Simulation summary

Compound; Theory; Remark; Work of separation (WoS) [J m⁻²]; min(W_sep, 2γ_metal) [J m⁻²]; Equilibrium wetting angle θ_eq [degrees]
HfO2(−111) (baddeleyite structure)/Ta(110) interface; r2SCAN+rVV10; this method failed a lab check: a work of adhesion's change between two substrates; 2.06; 2.06; 106